Ru(0001), with a quarter layer of O in hcp hollows (2×2), Cl atom (bonded to Nb, and to Ru of the surface; one of 2 alike) of intact adsorbed NbCl5, coverage 0.99 per nm² by PBEsol ΔSCF on r2SCAN+rVV10 geometries (remark: not checked against measurements) => core-level Cl 2p3/2 binding-energy shift (relative to Cl bonded to Nb in gaseous NbCl5, a mean over 5 such atoms, after adding the adsorbate-free surface's work function) -1.93 eV
a-HfO2 functionalized with OH at 6.7 groups/nm², Cl atom (bonded to Sn, and to Hf of the surface) of intact adsorbed SnCl4, coverage 0.84 × 10¹⁴ cm⁻² by r2SCAN ΔSCF on r2SCAN+rVV10 geometries (remark: not checked against measurements; one small patch, and a learned potential made the glass) => core-level Cl 2p3/2 binding-energy shift (relative to Cl bonded to Sn in gaseous SnCl4) -3.07 eV, initial-state part of the Cl 2p3/2 shift (relative to Cl bonded to Sn in gaseous SnCl4) -1.87 eV, final-state (screening) part of the Cl 2p3/2 shift (relative to Cl bonded to Sn in gaseous SnCl4) -1.20 eV
α-cristobalite SiO2(101) with 4.9 single silanols per nm², Cl atom (in Cl3HOV; bonded to V; accepting 2 H bonds from O) of the adsorbed product of the step O-H* + VOCl3 → O-VCl3(OH)*, coverage 0.61 per nm² by r2SCAN ΔSCF on r2SCAN+rVV10 geometries (remark: not checked against measurements; the product may have lower forms) => core-level Cl 2p3/2 binding-energy shift (relative to Cl bonded to V in gaseous VOCl3) -2.39 eV, initial-state part of the Cl 2p3/2 shift (relative to Cl bonded to V in gaseous VOCl3) -1.63 eV, final-state (screening) part of the Cl 2p3/2 shift (relative to Cl bonded to V in gaseous VOCl3) -0.76 eV
bare Rh(111) slab, Cl atom (bonded to 3 Rh of the surface) of the adsorbed product of the step MoOCl4 → MoOCl3* + Cl*, coverage 1.01 × 10¹⁴ cm⁻² by PBEsol ΔSCF on r2SCAN+rVV10 geometries (remark: not checked against measurements; the product may have lower forms) => core-level Cl 2p3/2 binding-energy shift (relative to Cl bonded to Mo in gaseous MoOCl4, after adding the adsorbate-free surface's work function) -1.88 eV